Crystal  Symmetry  Theory  Calculated band gap [eV]
Sc4CuZnGa2  R-3m  r²SCAN  0.00